Calculated properties

DFT-LDA gives ordered Sc$_{0.5}$Ga$_{0.5}$N in R$\bar{3}$m, #166 (constrained to the ScInN$_2$ lattice) a CBM effective mass of 0.31 m_e.

DFT (PBEsol) predicts that Ba4GeS5 in I4 has a CBM effective mass of 0.48 m_e.

DFT (PBEsol) gives LuLiSSe in R$\bar{3}$m, #166 a CBM effective mass of 0.70 m_e.

SG4 gives PbZn$_4$Te$_5$ in Imm2, #44 a CBM effective mass of 0.64 m_e.